Nb<sub>14</sub>SnZn (P4/mmm); r²SCAN+SOC; density of states within about 0.4 eV of the Fermi level 1.014 states/eV per atom
Sc2ZrZn (P4/mmm), neutral Zn vacancy, 32-atom cell; r2SCAN meta-GGA; density of states within about 0.4 eV of the Fermi level 1.038 states/eV per atom
InPdTi<sub>2</sub> (P4/mmm), neutral point defect V<sub>Pd</sub>, 32 atoms/cell; r²SCAN+SOC; density of states within about 0.4 eV of the Fermi level 1.133 states/eV per atom
AgSn<sub>3</sub>Zr<sub>5</sub> (P6<sub>3</sub>/mcm), point defect Cd<sub>Ag</sub>, substitution level 1/4; OFR2; density of states within about 0.4 eV of the Fermi level 0.752 states/eV per atom
YbZn<sub>11</sub> (I4<sub>1</sub>/amd), neutral point defect Yb<sub>Zn</sub> (site 1 of 3), 24 atoms/cell; r²SCAN+SOC; density of states within about 0.4 eV of the Fermi level 1.240 states/eV per atom
As<sub>2</sub>CaFeRh (F222); HSE06 hybrid DFT; density of states within about 0.4 eV of the Fermi level 0.253 states/eV per atom
CrNiPt<sub>2</sub> (I-4m2), point defect Ag<sub>Ni</sub>, substitution level 1/8; N12; density of states within about 0.4 eV of the Fermi level 1.181 states/eV per atom; net spin moment of the cell 0.000 μB; largest spin moment on one atom 2.275 μB
AgAu<sub>4</sub>Mg<sub>2</sub>Zn (P4/mmm); DFT-LDA; density of states within about 0.4 eV of the Fermi level 0.277 states/eV per atom
Ca<sub>2</sub>Cu<sub>4</sub>Ge<sub>3</sub>Pd (P-4m2), neutral point defect V<sub>Ca</sub>, 30 atoms/cell; r2SCAN meta-GGA; density of states within about 0.4 eV of the Fermi level 0.406 states/eV per atom
Al<sub>3</sub>Rh<sub>2</sub>Ru (P4/mmm), point defect Zn<sub>Al</sub> (8-fold site), substitution level 1/12; r²SCAN+rVV10+SOC; density of states within about 0.4 eV of the Fermi level 0.316 states/eV per atom
Co<sub>2</sub>Ni<sub>5</sub>PdPt (Cm); HSE06 hybrid DFT (remark: doubtful: the cell isn't fully relaxed); density of states within about 0.4 eV of the Fermi level 0.308 states/eV per atom; spin polarisation near the Fermi level -29.09 %; largest spin moment on one atom 2.426 μB; energy of mixing from Co2Pt2Ni5 and Co2Pd2Ni5 in the C2/m structure 13.13 meV/atom
InNbTi<sub>2</sub> (Fm-3m), point defect Zn<sub>In</sub>, substitution level 1/8; GGA-PBEsol; density of states within about 0.4 eV of the Fermi level 0.999 states/eV per atom